Calculated properties

We ran ωB97M-V/SMD//B3LYP-D4 on the oxidation of the Ge-Ge bond in the GeH2(OH)-GeH3 cluster (a model for germanium) by H2O2 in the presence of NH3 in aqueous medium (one-step oxidation mechanism, with 3 additional explicit waters, etchant as a preformed complex at 1 M) (remark: this method missed its lab check) and found that its relative electronic energy of the pre-reactive complex (separated reactants set to zero) is -36.0 kJ mol⁻¹, its electronic energy of the transition state relative to the separated reactants (2 Ge-O bonds form, Ge-Ge breaks, O-O breaks and H transfer) is 50.3 kJ/mol and its product complex (PC) electronic energy relative to infinitely separated reactants is -412.9 kJ mol⁻¹. We ran DD-r2SCAN on a nearest-neighbor Ca(Ga)–V(O) pair in monoclinic Ga2O3 (6 O around the Ga site (mean 2.00 Å) and 3 Ga around the O site (mean 1.87 Å), M = 1 μ_B for charge 0, 0 μ_B for charge -1, charge 0 in its metastable form) (remark: one charge is never the lowest (negative U); the host also self-traps holes; such values missed their lab check) and found that its vertical PL energy, valence band hole captured by the defect at q = -1 is 1.59 eV and its vertical photoionization energy for hole emission from charge state 0 is 4.61 eV. When a Rh(Zr) center in monoclinic ZrO2 (charge +2, spin 3/2, about C1 symmetry, nucleus: O with 3 Zr at 2.06 to 2.14 Å, 5.25 Å from the atom with the most spin) is calculated with r2SCAN on HSE06 geometries (remark: a lower, rearranged state exists; the sign means little, as η is near 1), the e²qQ/h for ¹⁷O is -0.63 MHz. We ran r2SCAN+rVV10 on rev-vdW-DF2 geometries on an ordered monolayer of the silanetriol C6H8O3Si (O-H* + R-Si(OH)3 → O-Si(OH)2R* + H2O, R = phenyl) on α-Al2O3(1-102), hydroxylated with 4.1 singly coordinated (terminal) OH and 4.1 bridging OH per nm² (coverage 4.11 molecules nm⁻², 2 per surface cell) (remark: this kind of calculation missed its lab check; such changes were mostly too negative; the silanes aren't cross-linked; protons moved, so the layer isn't quite the equation's product) and found that its ΔWF upon coating (vacuum-level offset, band bending not included) is -0.13 eV. We ran r2SCAN with semicore states on an O atom (bonded to 3 In at 2.06 to 2.11 Å) in non-crystalline In–Ga–Zn oxide with [In]:[Ga]:[Zn] = 10:1:1 (no defects, quench #7) (remark: such values missed their lab check; a learned potential made the glass) and found that its ¹⁷O C_Q is 3.40 MHz. When H on one Si site 5.1 Å below the Si-terminated C49-TiSi2(021) surface (axes a < c < b, H sits at the side of the vacancy, whose formation is included) is calculated with rev-vdW-DF2 (remark: this method missed its lab check on pure metals; the real surface would probably be partly covered by its own adatoms), the energy to substitute H for Si, with H from ½ H2(g) and Si returned to Si(s) is 1.86 eV. We ran r2SCAN ΔSCF on r2SCAN+rVV10 geometries on a C atom (bonded to H and 2 C, and to Si of the surface; one of 2 alike) of intact adsorbed pyridine on β-Si3N4 (0001) surface without adsorbates (surface coverage 0.67 nm⁻²) (remark: not checked against measurements; the surface is metastable, as it has a lower form) and found that its core-level C 1s binding-energy shift (relative to C bonded to H and 2 C in gaseous pyridine, the lower in binding energy of 2 such) is -1.13 eV, its initial-state part of the C 1s shift (relative to C bonded to H and 2 C in gaseous pyridine, the lower in binding energy of 2 such) is 0.36 eV and its final-state (screening) part of the C 1s shift (relative to C bonded to H and 2 C in gaseous pyridine, the lower in binding energy of 2 such) is -1.49 eV. We ran r2SCAN with HSE06 band edges on a Pt(i) center in luzonite-type Ga3AlAs4 (ordered alloy, at the chemical-potential limit that minimizes the defect formation energy, μ_Pt = -1.24 eV referenced to the element) (remark: a lower state may be missing; an unsure finite-size correction; not checked against measurements) and found that its defect formation energy of the +3 charge state for EF at the valence band edge is 3.64 eV. We ran one-shot HSE06 on r2SCAN+rVV10 orbitals and geometries on an isolated slab of 8 cation layers cleaved from bulk Fm-3m fluorite CeO2 parallel to (110) (adsorbate density 2 HCl/42 Å² on each face) (remark: not checked against measurements; sensitive to the arrangement of H) and found that its ionisation energy minus that of the adsorbate-free film (taken from the bulk valence band edge, mean of both sides) is 2.21 eV. We ran optB88-vdW//rev-vdW-DF2 on the reaction SiH3CH3* → CH3* + SiH3* on Si-terminated CoSi2(111) precovered with 3.4 (EtCp) per nm² (slab area 1.49 × 10⁻¹⁴ cm² per cell) (remark: the same calculation in rev-vdW-DF2 missed its lab check on clean surfaces' barriers; the layer has a lower arrangement that the search missed; only an estimate, as no saddle converged; the clean surface's cell may differ in width) and found that its TS energy shift, covered minus clean surface, gas-referenced is 1.40 eV. When the aqueous equilibrium [TaO(C2H4NO2)(OH)3]⁻ + C2H5NO2 ⇌ [TaO(C2H4NO2)2(OH)2]⁻ + H2O (ligand, in any protonation state: glycinate) is calculated with PBE0-D3(BJ)/SMD//B3LYP-D4 with no outer waters (remark: not checked against measurements, and ωB97M-V/SMD's mean absolute error on binding constants is 9.3 log units), the log10 equilibrium constant (25 °C) is -1.0. When a nearest-neighbor P(Si)–Sn(Si) pair in alpha-quartz SiO2 (total spin moment of 1 μB in the 0 charge state and 0 μB in the -1 charge state, with a metastable structure in the -1 charge state) is calculated with HSE06, the offset ΔQ of the potential energy curve minima for charge states 0 and -1 is 4.71 amu^½ Å and the largest shift in atomic position between the relaxed 0 and -1 charge states is 0.55 Å. When an O atom (in C3H9O3Ti; bonded to C and Ti; one of 2 alike) of the adsorbed product of the step O-H* + Ti(OMe)4 → O-Ti(OMe)3* + MeOH on hydroxylated anatase TiO2(001) slab with 4.7 terminally bound OH per nm² of surface (surface coverage 0.78 nm⁻²) is calculated with PBEsol ΔSCF on r2SCAN+rVV10 geometries (remark: its lab check passed, but had no case like this; the real surface's full reconstruction is left out; the product may have lower forms), the O 1s BE (vs. E_vac of the adsorbate-free surface, one-point calibration to experiment) is 537.12 eV and the O 1s binding energy shift relative to the substrate peak is 1.44 eV. When atomic O adsorbed on Ir(111) precovered with 6.8 CN per nm² (1.03 nm² cell) is calculated with RPBE//rev-vdW-DF2 (remark: the same calculation in rev-vdW-DF2 missed its lab check on clean surfaces; the layer rearranges into a higher form than its reference, and a lower one may exist; the search may have missed a lower arrangement of the layer), the formation energy ΔEf with respect to gaseous H2O and H2 is 1.29 eV and the weakening of adsorption relative to the clean surface (positive if weaker) is 0.45 eV. When a nearest-neighbor Sc(Hf)–W(Hf) pair in HfZrO4 (Pc) (polar orthorhombic phase, Hf and Zr in alternate (001) planes, charge 0, spin 1/2, about C1 symmetry, nucleus: Zr with 7 O at 2.03 to 2.27 Å, 3.41 Å from the atom with the most spin) is calculated with r2SCAN on HSE06 geometries (remark: not checked against measurements), the ⁹¹Zr quadrupole coupling constant CQ is -24.8 MHz. When a Ge dangling bond bonded to two Si atoms and one Ge atom near the interface between SiO2 and fully relaxed Si0.25Ge0.75(001) (1.4 Å into the Si0.25Ge0.75 from interface 1, total charge +1, reaction: Ge-H → bare Ge + H in a nearby bond) is calculated with r2SCAN + harmonic transition-state theory (remark: one path at one site in one model; only H's modes are counted; no tunnelling; the same calculation in HSE06 missed its lab check), the KIE (kH/kD) of the reverse reaction at 125 °C is 1.7 and the KIE (kH/kD) of the reverse reaction at 400 °C is 1.5. We ran r2SCAN on an O atom (bonded to 2 In and 1 Ga; 3.28 Å from the defect) at an O vacancy with one H 4.0 Å away (charge -1; as H on metal; the missing O was bonded to 2 In and 2 Zn; the metals nearest to the vacant site are Ga at 1.6 Å, In at 1.6 Å, Zn at 2.1 Å, Ga at 3.2 Å and Zn at 3.4 Å) in non-crystalline In–Ga–Zn oxide with [In]:[Ga]:[Zn] = 3:1:1 (remark: such values missed their lab check; a learned potential made the glass; it may ionize in a larger cell; metals trap two of the electrons, and in HSE06 such forms are almost never as stable as charge +1) and found that its ¹⁷O C_Q is 2.21 MHz and its electric field gradient asymmetry parameter is 0.17. We ran binary-encounter-Bethe (BEB) theory on G0W0 levels//ωB97X-D3(BJ) on gaseous TaMe5 (name: pentamethyltantalum) (remark: not checked against measurements) and found that its total ionization cross section at an incident electron energy of 70 eV is 23.0 Å², its total ionization cross section at an incident electron energy of 100 eV is 22.0 Å², its total ionization cross section at an incident electron energy of 200 eV is 17.0 Å², its total ionization cross section at an incident electron energy of 500 eV is 9.79 Å² and its total ionization cross section at an incident electron energy of 1000 eV is 5.89 Å². We ran RPBE//rev-vdW-DF2 on *CH3C(CH2)OH → *CH3C(CH)OH + *H on NiAl(100) (Al-terminated) (remark: not checked against measurements) and found that its ΔE of reaction with adsorbates at infinite separation is 0.29 eV. We ran r2SCAN on an Rh atom inserted into amorphous Na2Si2O5 (q = +1, mean over supercells) (remark: a learned potential made the glass) and found that its Q_Bader(Rh) at the saddle point of the migration path is 0.52 e, its total magnetization at the diffusion saddle point is 0.0 μ_B, its nearest-neighbor distance of Rh at the transition state of migration is 2.02 Å and its strain energy of the glass at the transition state of migration is 2.45 eV. When a C atom (bonded to 1 C at 1.55 Å and 3 Si at 1.89 to 1.94 Å; bonded to the added C; 1.3 Å into the 4H-SiC from the interface) at C on Si's site (charge -1; spin moment 1 μB; 2.3 Å into the 4H-SiC from the interface) in a stack of SiO2 film on (1-100)-oriented 4H-SiC is calculated with HSE06 ΔSCF (remark: atoms' shifts narrowly missed their lab check; one small model of the interface; the mean of any spin-split line), the EB(C 1s) − ⟨EB⟩(C 1s inside defect-free 4H-SiC) is 0.22 eV. We ran TASK on an O vacancy with added 2 H near the interface of amorphous HfO2 on amorphous SiO2 (model 2) (0.3 Å into the amorphous HfO2 from interface 1) (remark: one site in one model; a metastable level in HSE06; the passivant doesn't stay bonded at the defect; includes a wider rearrangement of the stack; an unsure charge correction; the same calculation in HSE06 missed its lab check) and found that its thermodynamic transition level ε(+4/+3) relative to the valence band maximum of amorphous HfO2 is 4.30 eV. When a Ga atom (bonded to 4 O at 1.84 to 1.92 Å) in amorphous In-Ga oxide (In:Ga = 1:2) (defect-free, quenched sample 3) is calculated with r2SCAN with semicore states (remark: such values missed their lab check; a learned potential made the glass), the quadrupole interaction constant C_Q of the ⁷¹Ga nucleus is -16.1 MHz. When a H(Te) center in zinc-blende CdTe (F-43m) (dopant-favourable growth limit, (Δμ_H, Δμ_Te) = (-0.71, -1.03) eV with respect to the elements) is calculated with r2SCAN+rVV10 with HSE06 band edges (remark: an unsure finite-size correction; not checked against measurements), the defect formation energy of the -3 charge state for EF at the valence band edge is 7.86 eV. When a nearest-neighbor Al(Ge)–Si(Ge) pair in α-quartz GeO2 (P3121) (charge 0, spin 1/2, about C1 symmetry, nucleus: Ge with 4 O at 1.72 to 1.82 Å, 1.82 Å from the atom with the most spin) is calculated with DD-PBE0 on HSE06 geometries (remark: HSE06, which gave the structure, may spread the hole too far; the isotropic part lacks core polarization), the ⁷³Ge Fermi contact hyperfine interaction is 15.0 MHz and the b(⁷³Ge) (hyperfine tensor with A∥ = a + 2b) is 0.45 MHz. We ran r2SCAN on magnesium-substituted zincblende AlN with a cation-site dopant fraction of 6.25% balanced by vacancies at 2.08% of the nitrogen positions (0 GPa, Al45Mg3N47 quasirandom supercell, single configuration) (remark: not checked against measurements) and found that its energy difference from the wurtzite phase, E − E_wurtzite is 46.4 meV per formula unit. We ran PBEsol ΔSCF on r2SCAN+rVV10 geometries on a Hf atom (in C6H18HfN3; bonded to 3 N, and to Ge of the surface) of the adsorbed product of the step Ge-H* + Hf(NMe2)4 → Ge-Hf(NMe2)3* + HNMe2 on Ge(111), with one H on each top Ge atom (coverage 0.80 per nm²) (remark: not checked against measurements; the product may have lower forms; less sure, as electrons probably drifted into a level that the hole pulls down; less sure for a transition metal in a compound) and found that its Hf 4f7/2 core-level shift referenced to Hf bound to 4 N in gaseous TDMAH is 0.03 eV. We ran PBEsol ΔSCF on r2SCAN geometries on a nearest-neighbor Si(B)–Si(B) pair in c-BN (charge 0, atom: N with 2 B at 1.48 Å and 2 Si at 1.74 Å, 1.7 Å from the defect) (remark: such values missed their lab check) and found that its N 1s core-level shift (CLS) referenced to the ideal bulk crystal is -0.87 eV. We ran ωB97M-V/SMD//B3LYP-D4 on the aqueous-phase hydrolysis of the Al-N linkage by water in the Al(OH)F(H2O)-NHAl(OH)2(H2O) cluster representing AlN (3 extra explicit H2O, pure water, hydrolysis reaction) (remark: this method missed its lab check; includes the metal's uptake of water; the metal may hold too few waters; forms with a further bridge, which can be much lower, were left out) and found that its free energy of the pre-reaction complex with respect to the isolated reactants at 25 °C is -14.9 kJ mol⁻¹, its Gibbs energy of the activated complex for aluminum–nitrogen bond rupture minus that of the isolated reactants at 25 °C is 38.6 kJ mol⁻¹ and its ΔG of the product complex vs. separated reactants (25 °C) is -64.2 kJ mol⁻¹. When a lone Ag adatom on 1.5% biaxially compressed Rh(111) is calculated with RPBE (remark: the same calculation in r2SCAN+rVV10 missed its lab check on metal adatoms), the adatom binding energy relative to the free atom (negative = bound) is -1.959 eV. When 2% biaxially compressed free-standing ML 2H-MoS2 containing one C_S defect is calculated with r2SCAN+rVV10, the favored charge state with the Fermi energy at the gap centre is 0.00 e. When BAs (F-43m) with C on 6.25% of the B sites (2.3×10²¹ cm⁻³) (periodic array of neutral dopants, at the undoped r2SCAN lattice, no spin-orbit coupling) is calculated with HSE06 on r2SCAN geometries (remark: not checked against measurements; the band is ill-defined at some k-points; the Fermi level is uncertain), the Fermi level position above the CBM is 0.426 eV.